Computed values

PBEsol gives randomly distributed Rh_Ru substitutional defects in cubic ruthenium aluminide (Pm-3m, cubic) (25.0 defects per 100 lattice sites, i.e. 50% of the Ru sublattice) a shortest distance from Rh to the nearest Rh of 2.93 Å, a shortest distance from Rh to the nearest Ru of 2.94 Å, a shortest distance from Rh to the nearest Al of 2.55 Å, a shortest distance from Ru to the nearest Ru of 2.96 Å, a shortest distance from Ru to the nearest Al of 2.53 Å and a shortest distance from Al to the nearest Al of 2.87 Å.